First-principles data

According to HSE06 ΔSCF on r2SCAN+rVV10 geometries, a surface Hf atom (bonded to 6 O and H; 1.1 Å below the adsorbate-free surface's top heavy atom) beside intact adsorbed B2H6 on bare monoclinic HfO2(-111) (coverage 0.76 per nm²) (remark: its lab check passed, but had no case like this; its calibration, in a metal, may not carry over; at best metastable, as a reacted form is lower; less sure for a transition metal in a compound) has an E<sub>B</sub>(Hf 4f7/2) (adsorbate-free surface E<sub>vac</sub> = 0, calibrated to one experimental line) of 21.79 eV.